First-principles data

amorphous SiO2 with 4.1 OH per nm², (cyclopentadienyl)indium adsorbed on a full inhibitor layer of (dimethylamino)trimethylsilane (bound by SiMe3(NMe2) + H* → SiC3H9* + C2H7N; 2.8 per nm²), less one molecule per cell,, 1.45 nm² cell by transition-state theory on ωB97M-V//r²SCAN+rVV10 (remark: not checked against measurements; one patch of a glass that a learned potential made; the slab has a lower form; with estimated vibrations) → Arrhenius E_des for intact molecular desorption at 250 °C 0.55 eV, log10 of the rate coefficient for molecular desorption in s⁻¹ at 150 °C 9.5, log10 of the rate coefficient for molecular desorption in s⁻¹ at 250 °C 10.8, log10 of the rate coefficient for molecular desorption in s⁻¹ at 350 °C 11.6
amorphous Si3N4 with 4.3 NH2 and 4.3 NH per nm², SiH3(NSi2H6) adsorbed, 1.16 nm² cell by transition-state theory on r²SCAN+rVV10 (remark: not checked against measurements; one patch of a glass that a learned potential made; the slab has a lower form) → Arrhenius E_des for intact molecular desorption at 250 °C 0.58 eV, log10 of the frequency factor for molecular desorption in s⁻¹ at 250 °C 17.5, log10 of the rate coefficient for molecular desorption in s⁻¹ at 150 °C 10.5, log10 of the rate coefficient for molecular desorption in s⁻¹ at 250 °C 11.9, log10 of the rate coefficient for molecular desorption in s⁻¹ at 350 °C 12.8
a-Al₂O₃ (7.2 OH/nm²), tricarbonyl(cycloheptatriene)molybdenum adsorbed on a full inhibitor layer of aniline (bound by aniline + OH* → C6H6N* + H2O; 4.5 per nm²), less one molecule per cell,, in-plane cell area 1.11 nm² by transition-state theory on r²SCAN+rVV10 (remark: not checked against measurements; one patch of a glass that a learned potential made; the slab has a lower form; with estimated vibrations) → Arrhenius E_des for intact molecular desorption at 250 °C 0.60 eV, log10 of the frequency factor for molecular desorption in s⁻¹ at 250 °C 17.9, log10 of the rate coefficient for molecular desorption in s⁻¹ at 150 °C 10.7, log10 of the rate coefficient for molecular desorption in s⁻¹ at 250 °C 12.1, log10 of the rate coefficient for molecular desorption in s⁻¹ at 350 °C 13.1
bare W(110), (cyclopentadienyl)trimethoxohafnium adsorbed on a full inhibitor layer of acetylacetone (enol) (bound by Hacac → C5H7O2* + ½ H2; 2.7 per nm²), less one molecule per cell,, 1.48 nm² cell by transition-state theory on optB88-vdW//r²SCAN+rVV10 (remark: not checked against measurements; with estimated vibrations) → Arrhenius E_des for intact molecular desorption at 250 °C 2.01 eV, log10 of the rate coefficient for molecular desorption in s⁻¹ at 150 °C 0.4, log10 of the rate coefficient for molecular desorption in s⁻¹ at 250 °C 5.0, log10 of the rate coefficient for molecular desorption in s⁻¹ at 350 °C 8.1